DFT results

Compound & Symmetry & Case & Functional & Remark & Result \\
\hline
Cu3Ti2Ta2O12 & Pn-3 & (100) surface & r2SCAN+U & - & IP 6.0 eV \\
Zr5AgHg2 & P-4m2, #115 & - & r²SCAN & - & ΔEf -0.1 eV atom⁻¹ \\
ScPtAs(100) & F-43m, #216 & - & r²SCAN & - & specific surface energy 1.3 J/m^2 \\
Ba40RuBi16O15 & I4mm & (112) surface & r2SCAN+rVV10 & may be polar & specific surface energy 0.6 J/m^2 \\